HSE06-D3(BJ)//r²SCAN+rVV10 gives a neutral P atom on As's site in clean GaAs(111)A-(2×2) surface (cell cross-section 1.66 nm² parallel to the surface) (remark: r2SCAN+rVV10 missed its lab check) a segregation energy from the sixth atomic layer to the second atomic layer (a fourfold site) (negative if favourable) of 0.11 eV, a segregation energy from the sixth atomic layer to the second atomic layer (a threefold site) (negative if favourable) of 0.19 eV and a segregation energy from the sixth to the fourth atomic layer, negative if favourable of 0.04 eV.